| Formula | Symmetry | Functional | Constant-volume specific heat capacity at 298 K [J/g·K] |
|---|---|---|---|
| Cu<sub>2</sub>LuO<sub>4</sub> | C2/c, #15 | DFT (r2SCAN) | 0.368 |
| gamma-Co<sub>2</sub>O<sub>4</sub>Si | - | r²SCAN+U | 0.588 |
| Bi<sub>5</sub>Gd<sub>3</sub>O<sub>12</sub> | I-43m, #217 | DFT (r2SCAN) | 0.243 |
| SrCuCr2O8 | P-1 | DFT (r2SCAN) | 0.572 |
| CaO<sub>5</sub>V<sub>2</sub> | Pmmn, #59 | r²SCAN+U | 0.660 |
| ordered Cd<sub>0.2</sub>Zn<sub>0.8</sub>Se | R3m, #160 | DFT (r2SCAN) | 0.309 |
| Cs<sub>2</sub>I<sub>6</sub>LiSc | P-3m1, #164 | r²SCAN+rVV10 | 0.226 |
| Al<sub>2</sub>Cu<sub>2</sub>S<sub>3</sub>Te | C2, #5 | DFT (r2SCAN) | 0.438 |